formula & case & method & number of gauche dihedrals in the tail chains [per cell] & mean number of adsorbate–substrate bonds [per molecule] & mean molecule–substrate oxygen–cobalt bond distance [Å] \\
\hline
(0001) face of bare cobalt & ordered monolayer of the phosphonic acid C11H25O4P (R-PO(OH)2 → RPO3H* + ½ H2, R = 11-hydroxyundecyl), 4.76 molecules per nm², 1 per cell & rev-vdW-DF2 & 0 & 3 & 2.14 \\